Computed values

GGA-PBEsol predicts that Hf2SnO6 (P-3m1) (at 2.5 gigapascals) has a lowest ω_opt(Γ) (< 0 if imaginary) of 90.13 cm⁻¹.

PET-MAD-S 1.6 (machine-learned potential) gives tantalum diarsenide (I4/mmm) a lowest ω_opt(Γ) (< 0 if imaginary) of 143.6 cm⁻¹.

MACE-MPA-0 (machine-learned potential) gives barium aluminum tantalate (Fm-3m) a lowest ω_opt(Γ) (< 0 if imaginary) of 132.9 cm⁻¹.

GGA-PBE gives sphalerite-type cadmium selenide (+3% uniaxial deformation along [001], cell otherwise fixed) a lowest ω_opt(Γ) (< 0 if imaginary) of 147.0 cm⁻¹.

PET-MAD-S 1.6+D3(BJ) (machine-learned potential) predicts that LaOBiS2 (P4/nmm) has a lowest ω_opt(Γ) (< 0 if imaginary) of 20.85 cm⁻¹.

GGA-PBE predicts that lithium bromide (P63/mmc) (-2% (10-10) biaxial strain) has a lowest ω_opt(Γ) (< 0 if imaginary) of 74.76 cm⁻¹ and an average ε∞ of 3.488. Experiment gives unstrained LiBr (Fm-3m) an electronic permittivity of 3.2 (table mostly at 300 K).

SevenNet-l3i5 (machine-learned potential) predicts that Bi2TiAlO6 (P4/mmm) has a lowest ω_opt(Γ) (< 0 if imaginary) of -114.2 cm⁻¹.

LDA predicts that TaRhCo2 (P4/mmm) has a lowest ω_opt(Γ) (< 0 if imaginary) of 137.7 cm⁻¹.

GGA-PBEsol gives LiPdGa2 (Fm-3m) (at 10 gigapascals) a lowest ω_opt(Γ) (< 0 if imaginary) of 179.4 cm⁻¹.

LDA predicts that CdCl2-type nickel dichloride (-3% (0001) biaxial strain) has a lowest ω_opt(Γ) (< 0 if imaginary) of 187.5 cm⁻¹.

PET-OMat-S (machine-learned potential) gives Sn2ZnSeTe2 (P3m1) a lowest ω_opt(Γ) (< 0 if imaginary) of 11.62 cm⁻¹.

SevenNet-0 (machine-learned potential) gives Na2LiFeF6 (P-3m1) a lowest ω_opt(Γ) (< 0 if imaginary) of -109.6 cm⁻¹.